Simulation summary

| compound | system | method | remark | result |
|---|---|---|---|---|
| rutile GeO2 (P42/mnm) with Nb on 4.17% of the Ge sites (1.5×10²¹ cm⁻³) | periodic array of neutral dopants, at the undoped r2SCAN lattice, no spin-orbit coupling | HSE06 on r2SCAN geometries | not checked against measurements; one dopant per cell can't show mixed charge states | number of free charge carriers in the host bands per impurity atom 0.00 |
| bulk InSb (F-43m) in which 1.56% of the antimony sites are occupied by bismuth (impurity density 2.3×10²⁰ cm⁻³) | periodically repeated neutral impurity, at the pure host's r2SCAN+rVV10 lattice constants, SOC not included | LAK on r2SCAN geometries | not checked against measurements | number of free charge carriers in the host bands per impurity atom 0.00 |
| Se-doped In₂O₃ (Ia-3, 4.17% of O sites substituted, 1.9×10²¹ cm⁻³) | neutral dopants in a periodic supercell, undoped r2SCAN lattice parameters, without SOC | HSE06 on r2SCAN geometries | not checked against measurements | number of free charge carriers in the host bands per impurity atom 0.00; calculated bandgap of the undoped material 2.587 eV |
| SiC (polytype 4H, P63mc) with 3.8×10²⁰ cm⁻³ of N impurities at 0.781% occupancy of the Si sublattice | r2SCAN cell dimensions of the dopant-free crystal, periodic neutral dopants, k site 4-fold coordinated by C, local point group m, spin-orbit effects excluded | TASK on r2SCAN geometries | not checked against measurements; another form is close in energy, and other methods may prefer it; one dopant per cell can't show mixed charge states | number of free charge carriers in the host bands per impurity atom 0.00 |
| Si₃Ge:N (P-4m2, [N] = 3.8×10²⁰ cm⁻³, 3.12% of Ge sites) | chemically ordered alloy, neutral supercell dopants, host r2SCAN lattice constants, m site symmetry, SOC neglected | LAK on r2SCAN geometries | not checked against measurements; another form is close in energy, and other methods may prefer it; one dopant per cell can't show mixed charge states | number of free charge carriers in the host bands per impurity atom 0.00 |
| InAlP2 (P-4m2) with Sn on 3.12% of the Al sites (3.4×10²⁰ cm⁻³) | ordered alloy, periodic array of neutral dopants, at the undoped r2SCAN lattice, no spin-orbit coupling | LAK on r2SCAN geometries | not checked against measurements; one dopant per cell can't show mixed charge states | number of free charge carriers in the host bands per impurity atom 0.00 |
| 2H-WS₂ (P63/mmc) substitutionally doped with ruthenium to 7.7×10²⁰ cm⁻³ (4.17% of the tungsten sites) | bulk van der Waals crystal, ordered neutral dopants, lattice fixed at undoped-host r2SCAN+rVV10 values, mm2 (C2v) site, without spin-orbit coupling | r2SCAN on r2SCAN+rVV10 geometries | not checked against measurements; another form is close in energy, and other methods may prefer it; one dopant per cell can't show mixed charge states | number of free charge carriers in the host bands per impurity atom 0.00 |
| Si_Ge-doped rutile-type GeO₂ (P42/mnm) at 4.17% Ge-site occupancy (1.5×10^21 cm^-3) | neutral dopants in a periodic supercell, undoped r2SCAN lattice parameters, without SOC | r2SCAN | not checked against measurements | number of free charge carriers in the host bands per impurity atom 0.00 |